Calculated properties

Q: What does DFT-LDA give for GaB$_5$N$_4$P$_2$ (No. 156)?
A: The density of states within about 0.4 eV of the Fermi energy is 0.144 states/eV per atom.

Q: What does r2SCAN meta-GGA give for strontium calcium palladium oxide (SrCa$_2$Pd$_3$O$_6$) (No. 65)?
A: The density of states within about 0.4 eV of the Fermi energy is 0.308 states/eV per atom.

Task: estimate the DFT (PBE) result for intermetallic Hf$_3$NbFe$_8$ (No. 156) (+0.8% [0001] uniaxial strain).
Answer: density of states within about 0.4 eV of the Fermi energy 1.024 states/eV per atom, spin polarization ratio near the Fermi energy -8.03 %, largest local magnetic moment (spin contribution) 1.777 μB, ΔE vs. the undeformed cell 0.643 meV/atom and σ$_{uniaxial}$ (tensile > 0) 1.889 GPa

Task: estimate the DFT-LDA result for VTa2NbSe8 (Pmmm).
Answer: density of states within about 0.4 eV of the Fermi energy 0.646 states/eV per atom, spin polarization ratio near the Fermi energy 9.30 % and largest local magnetic moment (spin contribution) 0.577 μB

Q: What does DFT (PBEsol) give for ordered Ta$_{0.25}$Nb$_{0.75}$Co$_3$ (No. 25) (ε = -3.6% along [010], all other strain components zero)?
A: The density of states within about 0.4 eV of the Fermi energy is 1.032 states/eV per atom, the ΔE vs. the undeformed cell is 23.88 meV/atom and the σ$_{uniaxial}$ (tensile > 0) is -19.02 GPa.

Task: estimate the r2SCAN+D3(BJ) result for tantalum tungsten sulfide (TaW$_3$S$_8$) (No. 187).
Answer: density of states within about 0.4 eV of the Fermi energy 0.165 states/eV per atom

Q: What does r2SCAN meta-GGA give for zirconium niobium vanadium nitride (ZrNb$_4$VN$_6$) (No. 156)?
A: The density of states within about 0.4 eV of the Fermi energy is 0.517 states/eV per atom.

Q: What does DFT (PBE) give for indium (In) (No. 67) (under an applied pressure of 1 GPa)?
A: The density of states within about 0.4 eV of the Fermi energy is 0.467 states/eV per atom.